DFT results

Formula; Space group; Functional; Remark; Net magnetic moment [μB per atom]
Rb2SiS3; C2/m; r²SCAN+rVV10; -; 0.00
ScMg2; P4/nmm; r²SCAN; the magnetic order is undecided; 0.13
Ag3SI; R3; r²SCAN+rVV10; -; 0.00
NbGeSb; P4/nmm; r²SCAN; -; 0.00